Calculated properties

- ScRhAl5 in #123: r²SCAN shear modulus 72.2 GPa, Young's modulus 178 GPa
- SrMg2F6 in #162: r²SCAN shear modulus 33 GPa, Young's modulus 87 GPa
- SrTh(PO4)2 in #2: r²SCAN shear modulus 56 GPa, Young's modulus 145 GPa
- KAlTe2 in #140: r²SCAN+rVV10 shear modulus 16 GPa, Young's modulus 39.2 GPa
- TbSc4S5 in I4/m: r²SCAN shear modulus 55 GPa, Young's modulus 141 GPa
- NaLiNiF6 in #149: r²SCAN+U shear modulus 21.7 GPa, Young's modulus 55.3 GPa
- Nb2Co2GaSb in #115: r²SCAN shear modulus 94 GPa, Young's modulus 240 GPa
- RbSrAs in Pnma: r²SCAN+rVV10 shear modulus 13.3 GPa, Young's modulus 34.1 GPa